Mn₂GeO₄ (space group Pnma), ion: Cu, by: interstitial, directions: 1 / a search for hops corrected in HSE06 (with a learned potential, which alone relaxed some or all structures) / copper interstitial migration energy along the most favorable pathway (HSE06): 0.973 eV
Ga4Al2O9 (space group P-3c1) / HSE06 (on a learned potential's structures, which DFT didn't relax again where its forces were small, with any size correction from that potential's own relaxations, and in HSE06's lattice) / copper interstitial migration energy along the most favorable pathway (HSE06): 1.25 eV
BaSiO3 (space group P212121) / HSE06 (on a learned potential's structures, which DFT didn't relax again where its forces were small, with any size correction from that potential's own relaxations, and in HSE06's lattice) / copper interstitial migration energy along the most favorable pathway (HSE06): 0.301 eV
Sr₃SiO₅ (space group P4/ncc) / a search for hops corrected in HSE06 (with a learned potential, which alone relaxed some or all structures) / copper interstitial migration energy along the most favorable pathway (HSE06): 0.487 eV
CrMn₂O₅ (space group P-1) / HSE06 (on a learned potential's structures, which DFT didn't relax again where its forces were small, with any size correction from that potential's own relaxations, and in HSE06's lattice) (remark: here with no correction for the supercell's size) / copper interstitial migration energy along the most favorable pathway (HSE06): 0.565 eV
VY₂O₅ (space group Pnma), ion: Cu, by: interstitial, directions: 1 / HSE06 (on a learned potential's structures, which DFT didn't relax again where its forces were small, with any size correction from that potential's own relaxations, and in HSE06's lattice) / copper interstitial migration energy along the most favorable pathway (HSE06): 0.098 eV
Sr₃Ge₂O₇ (space group I4/mmm) / HSE06 (on a learned potential's structures, which DFT didn't relax again where its forces were small, with any size correction from that potential's own relaxations, and in HSE06's lattice) / copper interstitial migration energy along the most favorable pathway (HSE06): 0.347 eV
tetragonal LaVO4 (space group I41/amd) / HSE06 (on a learned potential's structures, which DFT didn't relax again where its forces were small, with any size correction from that potential's own relaxations, and in HSE06's lattice) / copper interstitial migration energy along the most favorable pathway (HSE06): 0.083 eV
Lu₃B₅O₁₂ (space group Pmna), ion: Cu, by: interstitial, directions: 1 / a search for hops corrected in HSE06 (with a learned potential, which alone relaxed some or all structures) / copper interstitial migration energy along the most favorable pathway (HSE06): 3.09 eV
kosmochlor (CrNaSi₂O₆) / HSE06 (on a learned potential's structures, which DFT didn't relax again where its forces were small, with any size correction from that potential's own relaxations, and in HSE06's lattice) / copper interstitial migration energy along the most favorable pathway (HSE06): 1.294 eV
Ba₃BO₃As (space group P6₃/mmc), ion: Cu, by: interstitial, directions: 1 / a search for hops corrected in HSE06 (with a learned potential, which alone relaxed some or all structures) / copper interstitial migration energy along the most favorable pathway (HSE06): 0.08 eV
FeGaO3 (space group R-3), ion: Cu, by: interstitial, directions: 1 / HSE06 (on a learned potential's structures, which DFT didn't relax again where its forces were small, with any size correction from that potential's own relaxations, and in HSE06's lattice) (remark: here with no correction for the supercell's size) / copper interstitial migration energy along the most favorable pathway (HSE06): 1.178 eV
scheelite-type WSrO₄ / HSE06 (on a learned potential's structures, which DFT didn't relax again where its forces were small, with any size correction from that potential's own relaxations, and in HSE06's lattice) / copper interstitial migration energy along the most favorable pathway (HSE06): 0.89 eV
La₂Sr₂O₅ (space group Cmce) / HSE06 (on a learned potential's structures, which DFT didn't relax again where its forces were small, with any size correction from that potential's own relaxations, and in HSE06's lattice) / copper interstitial migration energy along the most favorable pathway (HSE06): 0.896 eV
Hf₂Ba₃O₇ (space group I4/mmm), ion: Cu, by: interstitial, directions: 1 / a search for hops corrected in HSE06 (with a learned potential, which alone relaxed some or all structures) (remark: here with no correction for the supercell's size) / copper interstitial migration energy along the most favorable pathway (HSE06): 0.444 eV
MnZnGeO₄ (space group Pnma) / HSE06 (on a learned potential's structures, which DFT didn't relax again where its forces were small, with any size correction from that potential's own relaxations, and in HSE06's lattice) (remark: here with no correction for the supercell's size) / copper interstitial migration energy along the most favorable pathway (HSE06): 1.273 eV
scheelite-type MoCaO₄ (space group I4₁/a) / a search for hops corrected in HSE06 (with a learned potential, which alone relaxed some or all structures) / copper interstitial migration energy along the most favorable pathway (HSE06): 1.12 eV
NiGeTeO₆ (space group P312), ion: Cu, by: interstitial, directions: 1 / HSE06 (on a learned potential's structures, which DFT didn't relax again where its forces were small, with any size correction from that potential's own relaxations, and in HSE06's lattice) (remark: here with no correction for the supercell's size) / copper interstitial migration energy along the most favorable pathway (HSE06): 0.781 eV
Zn2FeV3O11 (space group P-1) / HSE06 (on a learned potential's structures, which DFT didn't relax again where its forces were small, with any size correction from that potential's own relaxations, and in HSE06's lattice) / copper interstitial migration energy along the most favorable pathway (HSE06): 0.251 eV
In₄Sc₂O₉ (space group P-3c1) / a search for hops corrected in HSE06 (with a learned potential, which alone relaxed some or all structures) / copper interstitial migration energy along the most favorable pathway (HSE06): 1.37 eV
orthorhombic ScGdO₃ / HSE06 (on a learned potential's structures, which DFT didn't relax again where its forces were small, with any size correction from that potential's own relaxations, and in HSE06's lattice) / copper interstitial migration energy along the most favorable pathway (HSE06): 0.398 eV
V₂Ca₂O₇ (space group P-1), ion: Cu, by: interstitial, directions: 1 / a search for hops corrected in HSE06 (with a learned potential, which alone relaxed some or all structures) / copper interstitial migration energy along the most favorable pathway (HSE06): 0.84 eV
Ho₂CaO₄ (space group Fd-3m) / HSE06 (on a learned potential's structures, which DFT didn't relax again where its forces were small, with any size correction from that potential's own relaxations, and in HSE06's lattice) / copper interstitial migration energy along the most favorable pathway (HSE06): 0.606 eV
Hf₂GeO₆ (space group C2/m) / a search for hops corrected in HSE06 (with a learned potential, which alone relaxed some or all structures) (remark: here with no correction for the supercell's size) / copper interstitial migration energy along the most favorable pathway (HSE06): 0.787 eV